{"compound": "M-type TaTbO₄", "system": "W atom occupying a Ta lattice site (W_Ta)", "method": "r2SCAN with HSE06 band edges", "remark": "further charges may be stable", "ZPL (h⁺ capture at q = 0) [eV]": 4.02, "Franck–Condon relaxation energy on hole trapping by the 0 charge state [eV]": 0.97, "⟨ħω⟩ (h⁺ capture, initial q = 0) [meV]": 83, "lower-bound Huang-Rhys factor for capture of a hole by the defect with charge 0": 11.7, "classical barrier for nonradiative hole capture in charge state 0 [eV]": 2.39, "peak emission energy Eem for hole capture at charge 0 (if radiative) [eV]": 3.04}
{"compound": "MnAmO3", "space_group": "Pnma", "method": "r2SCAN+U", "Fermi-level DOS including spin-orbit effects [per eV per atom]": 0.19}
{"compound": "orthorhombic FeMgGe₂", "space_group": "Cmcm", "method": "r2SCAN + spin-orbit coupling", "MAE per unit volume [MJ/m³]": 0.060, "magnetic anisotropy energy (MAE) [meV per magnetic atom]": 0.023}
{"compound": "rhombohedral MnZnSeS", "space_group": "R3m", "method": "DFT-r2SCAN", "1D u_rms(Zn) at 0 K [Å]": 0.049, "1D u_rms(Mn) at 0 K [Å]": 0.051, "1D u_rms(Se) at 0 K [Å]": 0.043, "1D u_rms(S) at 0 K [Å]": 0.053}
{"compound": "zinc-blende GaAs", "space_group": "F4̄3m", "system": "Mn atom occupying a Ga lattice site (Mn_Ga)", "method": "r2SCAN with HSE06 band edges", "transition level ε(0/-) measured from the VBM [eV]": 0.24, "transition level ε(0/-) measured down from the CBM [eV]": 1.11, "lab value": "GaAs (F-43m): defect level above the valence band = 0.109 eV (for Mn, acceptor), defect level above the valence band = 0.1 eV (for Mn, acceptor, rounded value)"}
{"compound": "trigonal Ag₂RbSbS₄", "space_group": "P3₂21", "system": "geometry from r2SCAN plus rVV10 nonlocal correlation", "method": "G0W0 and the Wannier-Mott model, for the lowest exciton, which may be dark or indirect", "remark": "estimated for the indirect exciton, with the direct one at 2.17 eV, and with the binding by the Wannier–Mott model", "calculated Eg^opt [eV]": 2.04}
{"compound": "tetragonal Fe₂BaAs₂", "space_group": "I4/mmm", "method": "r2SCAN + spin-orbit coupling", "Fe orbital magnetic moment (spin quantization axis along [1 1̄ 0]) [μB]": 0.070, "Fe orbital moment for magnetization along the c axis [μB]": 0.068}
{"compound": "monoclinic MnCeRb₂O₄", "space_group": "P2/m", "method": "r2SCAN + spin-orbit coupling", "MAE per unit volume [MJ/m³]": 0.029, "magnetic anisotropy energy (MAE) [meV per magnetic atom]": 0.024}